Simulation summary

compound & symmetry & case & functional & work function φ [eV] \\
\hline
NbCo intermetallic & Pnma, no. 62 & (001) surface plane, 7.5 Å thick film & GAM & 3.89 \\
Fe$_2$Pt$_5$Ni$_3$ intermetallic & P4/mmm, no. 123 & (101) surface plane, 10.6 Å thick film & r2SCAN meta-GGA & 4.56 \\
ordered W$_{0.5}$Mo$_{0.5}$ & Cmme, no. 67 & (010) surface plane, 4.5 Å thick film & r2SCAN meta-GGA & 4.51 \\
PdNi$_5$ intermetallic & P$\bar{6}$2m, no. 189 & (10$\bar{1}$0) surface plane, 11.3 Å thick film & DFT-LDA & 4.43 \\
TiIn$_2$ intermetallic & Cmmm, no. 65 & (100) surface plane, 4.2 Å thick film & HSE06 hybrid DFT & 3.90 \\
Nb$_5$Te$_4$ (niobium telluride) & I4/m, no. 87 & (110) surface plane, 7.3 Å thick film & r2SCAN meta-GGA & 3.79 \\
Ni$_2$AgIn$_2$ intermetallic & - & (0001) film, ca. 10 Å thick, in the ordered crystal's own setting & GGA-PBEsol & 4.27 \\
Ti$_6$CoCu intermetallic & I4/mmm, no. 139 & (100) surface plane, 4.2 Å thick film & r2SCAN meta-GGA & 4.01 \\